Simulation summary

| compound | space group | theory | remark | hole effective mass (harmonic mean over directions) [m_0] |
|---|---|---|---|---|
| monoclinic ordered Cd<sub>0.25</sub>Zn<sub>0.75</sub>O | Cm | PBEsol | doubtful: the gap is so narrow that the bands may be inverted | 0.222 |
| SrPbTi2O6 | I4mm | PBEsol | - | 0.952 |